Q: What does GGA-PBEsol give for Cs2LiGaCl6 in R-3m, rhombohedral?
A: The average electron effective mass is 0.77 m_e.

Task: estimate the GGA-PBE result for silver metasilicate in Cmcm, orthorhombic.
Answer: average electron effective mass 0.61 m_e

Q: What does GGA-PBEsol give for LiBiZrTiO6 in Cm, monoclinic?
A: The average electron effective mass is 2.33 m_e.

Task: estimate the GGA-PBEsol result for ordered Mg0.5Zn0.5Al2O4 in F-43m, cubic ((111) biaxial strain, ε_∥ = +1.5%, ε_⊥ = 0).
Answer: average electron effective mass 0.35 m_e

Q: What does DFT-LDA give for zinc metasilicate in C2/m, monoclinic (uniaxial [010] strain of +3%)?
A: The average electron effective mass is 0.34 m_e.

Q: What does DFT-LDA give for BaSc2HfO6 in P4/mmm, tetragonal?
A: The average electron effective mass is 0.57 m_e.

Q: What does GGA-PBE give for GaBAs2 in P-4m2 (at 4 GPa)?
A: The average electron effective mass is 0.24 m_e.

Task: estimate the rev-vdW-DF2 result for 2H-molybdenum ditelluride (1 GPa).
Answer: average electron effective mass 0.47 m_e

Task: estimate the GGA-PBEsol result for ordered ZnS0.6Se0.2Te0.2 in Imm2, orthorhombic ((001) biaxial strain, ε_∥ = -1.5%, ε_⊥ = 0).
Answer: average electron effective mass 0.13 m_e

Task: estimate the r²SCAN result for InBN2 in P3m1.
Answer: average electron effective mass 0.20 m_e

Q: What does DFT-LDA give for ordered Mg0.5Zn0.5O in Cm, monoclinic (-1% (010) biaxial strain)?
A: The average electron effective mass is 0.26 m_e.

Task: estimate the r²SCAN+D3(BJ) result for ordered AlP0.4As0.6 in Imm2, orthorhombic (lattice parameters set to Ga5P2As3 values) (remark: doubtful).
Answer: average electron effective mass 0.33 m_e

Q: What does GGA-PBE give for Sc3AlN4 in Pm?
A: The average electron effective mass is 0.61 m_e.

Task: estimate the BLYP result for Ba2PbZr3O9 in P4/mmm, tetragonal (5 GPa).
Answer: average electron effective mass 0.59 m_e

Q: What does optB88-vdW give for Rb2ScAgBr6 in Fm-3m, cubic (+3% (111) biaxial strain)?
A: The average electron effective mass is 0.54 m_e.

Task: estimate the GGA-PBEsol result for ZrGeSi4N8 in Pm, monoclinic.
Answer: average electron effective mass 0.72 m_e

Q: What does r²SCAN give for Cs2SnBrClI4 in I4mm, tetragonal (+1.5% (001) biaxial strain)?
A: The average electron effective mass is 0.37 m_e.

Q: What does r²SCAN give for ordered In0.5GaAl0.5O3 in R3, rhombohedral ([0001]–[11-20] shear strain: +2.25%)?
A: The average electron effective mass is 0.27 m_e.

Task: estimate the GGA-PBE result for ordered Mg0.5Cd0.5Te in R3m, rhombohedral (+0.75% (0001) biaxial strain).
Answer: average electron effective mass 0.11 m_e

Task: estimate the DFT-LDA result for ordered In0.5Ga0.5S0.5Se0.5 in P-6m2, hexagonal.
Answer: average electron effective mass 0.12 m_e

Task: estimate the GGA-PBEsol result for InAlO3 in R32 (+1.6% biaxial strain in the (11-20) plane).
Answer: average electron effective mass 0.25 m_e

Task: estimate the GGA-PBEsol result for Sc3InGa2N6 in Cm, monoclinic.
Answer: average electron effective mass 0.46 m_e

Q: What does GFN1-xTB (tight binding) give for a freestanding sheet of tungsten disulfide?
A: The average electron effective mass is 0.39 m_e.

Task: estimate the WC result for rubidium cadmium fluoride in Pm-3m, cubic (-1.5% (110) biaxial strain).
Answer: average electron effective mass 0.42 m_e

Q: What does revPBE give for YSc2In2N5 in R3m?
A: The average electron effective mass is 0.55 m_e.

Task: estimate the DFT-LDA result for YGaAl2N4 in P-42m, tetragonal (lattice parameters set to InGaAl2N4 values).
Answer: average electron effective mass 0.26 m_e

Q: What does GGA-PBE give for TaSbO5 in Amm2?
A: The average electron effective mass is 0.50 m_e.

Q: What does optB88-vdW give for Ba3ZrTi2O9 in P4/mmm, tetragonal ([110]–[001] shear strain: +1.5%)?
A: The average electron effective mass is 0.66 m_e.

Task: estimate the r²SCAN result for Ga5AlN6 in R3, rhombohedral ((0001) biaxial strain, ε_∥ = -2.4%, ε_⊥ = 0).
Answer: average electron effective mass 0.23 m_e

Task: estimate the AM05 result for SnGeSi10 in Cm (-1% biaxial strain in the (100) plane).
Answer: average electron effective mass 0.27 m_e

Task: estimate the GGA-PBEsol result for AgAuS in Cmcm.
Answer: average electron effective mass 0.11 m_e

Task: estimate the GGA-PBE result for a freestanding sheet of ordered Hf0.75Zr0.25Se2 (ε_xx = +6%, other strain components zero, x ∥ shortest lattice vector).
Answer: average electron effective mass 0.38 m_e